{"compound": "Ga4N2PSb", "space_group": "No. 8", "method": "HSE06 hybrid DFT", "mean atomic volume [Å³/atom]": 19.3}
{"compound": "Ba2Mg2P2O", "space_group": "No. 194", "method": "PET-OMat-S (machine-learned potential)", "mean atomic volume [Å³/atom]": 24.3}
{"compound": "LiTaRuPb", "space_group": "No. 216", "method": "GGA-PBEsol", "mean atomic volume [Å³/atom]": 15.9}
{"compound": "ordered Mg0.5Zn0.5Lu", "space_group": "No. 123", "method": "MACE-MPA-0 (machine-learned potential)", "mean atomic volume [Å³/atom]": 23.7}
{"compound": "PdTeO3", "space_group": "No. 11", "method": "DFT-LDA", "mean atomic volume [Å³/atom]": 14.1}
{"compound": "Sc2RhPd", "space_group": "No. 123", "method": "r2SCAN meta-GGA", "mean atomic volume [Å³/atom]": 17.2}
{"compound": "BaRuNiO6", "space_group": "No. 149", "method": "GGA-PBEsol", "mean atomic volume [Å³/atom]": 13.6}
{"compound": "Sc2TiPt3", "space_group": "No. 71", "method": "SOGGA11", "mean atomic volume [Å³/atom]": 18.0}
{"compound": "RuO4", "space_group": "C2/c", "system": "at 3 GPa", "method": "BEEF-vdW", "mean atomic volume [Å³/atom]": 15.1}
{"compound": "Ni2NbPO7", "space_group": "Cm", "method": "MACE-MPA-0 (machine-learned potential)", "remark": "not the ground state", "mean atomic volume [Å³/atom]": 12.3}
{"compound": "Mg2Zr2Hg", "space_group": "No. 139", "method": "PET-OMat-S (machine-learned potential)", "mean atomic volume [Å³/atom]": 22.1}
{"compound": "TiTaWPt", "space_group": "No. 216", "method": "GGA-PBEsol", "mean atomic volume [Å³/atom]": 15.8}
{"compound": "Ga3AlP3As", "space_group": "No. 160", "method": "GFN1-xTB (tight binding)", "mean atomic volume [Å³/atom]": 22.4}
{"compound": "CdCl3", "space_group": "No. 5", "method": "HSE06 hybrid DFT", "mean atomic volume [Å³/atom]": 35.2}
{"compound": "TiPd7", "space_group": "No. 139", "system": "biaxial ε_∥ = -1.2%, (100) plane", "method": "GFN1-xTB (tight binding)", "mean atomic volume [Å³/atom]": 15.3}
{"compound": "CuAgB2S2Se2", "space_group": "No. 5", "system": "biaxial ε_∥ = +0.8%, (010) plane", "method": "r2SCAN meta-GGA", "mean atomic volume [Å³/atom]": 16.6}